{"formula": "cubic YbNi₄Cd", "sg": "F4̄3m, #216", "case": "-3% biaxial (111) strain at constant perpendicular cell length", "xc": "r²SCAN", "average nearest-neighbor distance [Å]": 2.515, "shortest Yb–X distance (X in the first shell) [Å]": 2.792, "longest Yb–neighbour distance in the first coordination sphere [Å]": 2.977}
{"formula": "tetragonal TiIr₂Cu", "sg": "I4/mmm, #139", "xc": "GGA-PBEsol", "product of resistivity and electron mean free path, averaged over directions [10⁻¹⁶ Ω m²]": 7.807, "(ρλ)_ab [10⁻¹⁶ Ω m²]": 7.770, "ρ_0 × λ (∥ c) [10⁻¹⁶ Ω m²]": 7.881, "Voigt-Reuss-Hill Poisson ratio ν_VRH": 0.323, "longitudinal wave velocity of the polycrystalline aggregate [km/s]": 5.143, "polycrystalline transverse sound velocity [km/s]": 2.629}
{"formula": "tetragonal ordered Ba₀.₅Sr₀.₅In₀.₂₅Ga₀.₇₅Al", "sg": "I4mm, #107", "xc": "r²SCAN", "theoretical density [g/cm³]": 4.449, "average nearest-neighbor distance [Å]": 2.943, "lattice constant a [Å]": 6.383, "lattice constant c [Å]": 16.15, "average distance from Ga to its 4 nearest neighbors [Å]": 2.733, "average distance from In to its 4 nearest neighbors [Å]": 2.874}
{"formula": "trigonal SnVAsO₆", "sg": "P312, #149", "xc": "HISS", "remark": "not the ground state", "maximum local spin moment [μ_B]": 1.635}
{"formula": "monoclinic MgSe", "sg": "Cm, #8", "xc": "GGA-PBEsol", "static dielectric constant ε_0": 7}
{"formula": "monoclinic Tl₇Sn₃", "sg": "C2/m, #12", "xc": "HSE", "electronic DOS in a window of about ±0.2 eV centered on the Fermi energy [states/eV per atom]": 0.381}
{"formula": "rhombohedral ZnSnTe₂", "sg": "R3̄m, #166", "xc": "PET-OMAD-S (machine-learned potential)", "shear modulus (VRH average) [GPa]": 22.61, "polycrystalline Young's modulus (Hill) [GPa]": 58.97, "elastic stiffness constant C11 [GPa]": 73.81, "elastic stiffness constant C12 [GPa]": 35.29, "elastic stiffness constant C13 [GPa]": 37.70, "elastic stiffness constant C33 [GPa]": 84.29}
{"formula": "FeRuPt2", "sg": "P4/mmm", "xc": "MACE-MPA-0 (machine-learned potential)", "maximum zone-centre phonon frequency ω_max of the modelled cell [cm⁻¹]": 222.9, "mixing enthalpy with respect to P4/mmm FePt and P4/mmm RuPt [meV/atom]": 32.73}